Calculated properties

Formula; Space group; Case; Method; Remark; Result
Nb8 W1; I4/mmm; (110) face, 6.9 Å thick film; GAM; -; near-Fermi-level density of states (DOS, window half-width ≈ 0.2 eV) 1.326 states/eV per atom
Al5 Ru6 Ti1; I4/mmm; neutral vacant Ru site (next to 8 Al), 24-atom supercell; r2SCAN; -; near-Fermi-level density of states (DOS, window half-width ≈ 0.4 eV) 0.655 states/eV per atom
P2 Se4 Zr5; C2/m; neutral vacant Zr site (site 2 of 3), 33-atom supercell, referenced to the pure elements; rev-vdW-DF2; doubtful: it includes the strain energy of another functional's geometry; E_f 2.30 eV
Y8C3NSe4; R-3m; Zr substituting for Y (next to 2 C and 1 N), 3.12% Zr; HSE06; -; near-Fermi-level density of states (DOS, window half-width ≈ 0.4 eV) 0.171 states/eV per atom
D019 WIr3; P63/mmc; (0001) face, 4.4 Å thick film; optB88-vdW; -; vacuum work function 5.45 eV
Ba1 In1 Zn1; C2/m; -; PET-OMat-S (machine-learned potential); doubtful: it relaxed to a cell whose proportions differ from the given one's by over 8%; bulk modulus 26 GPa
Ca1 Ga1 Si1 Sr1; Amm2; neutral Si antisite on the Ga site, 28-atom supercell; r2SCAN; -; near-Fermi-level density of states (DOS, window half-width ≈ 0.4 eV) 0.331 states/eV per atom
beta-CeZnPO; -; S replacing O, 1 out of 8; SevenNet-0 (machine-learned potential); -; substitution energy E_sub 3.60 eV
Cu1 S2 Y1; P3m1; -; SevenNet-l3i5+D3(BJ) (machine-learned potential); -; frequency of the lowest Γ-point optical mode (negative values denote imaginary frequencies) 90.95 cm-1
Al3P2As; P-4m2; neutral Al vacancy (site 1 of 4), 48-atom cell; r2SCAN; -; "average outward breathing displacement of the defect's nearest neighbours 0.176 Å; max. displacement of host atoms 0.198 Å"
ordered Sr2AlGeAs0.5P0.5; Pm; -; r2SCAN; -; atomic volume 29.3 Å^3/atom
O8 Ti3 W1; Immm; (010) face, 9.8 Å thick film; LDA; doubtful: it includes the strain energy of another functional's geometry; surface energy σ 1.32 J m-2